DFT results

Calculations on Mn<sub>2</sub>RuPd<sub>4</sub>Pt<sub>5</sub> (Cmmm) with DFT-PBE yield an anisotropy field in PBE of 8.1 T, a magnetic hardness κ in PBE of 2.27, a bound on the energy product in PBE of 122 kJ/m³ and a magnetisation μ0M in PBE of 0.78 T.